HfIn2Se3 in No. 11, neutral Hf monovacancy, 48-atom supercell
functional: optPBE-vdW
calculated widest band gap in the vicinity of the Fermi level: 0.320 eV
calculated energy gap between occupied and unoccupied states: 0.000 eV

VTlCs2Se4 in No. 121, (100) surface, 4.2 Å thick film
functional: hybrid DFT (HSE06)
surface energy γ: 0.17 J/m²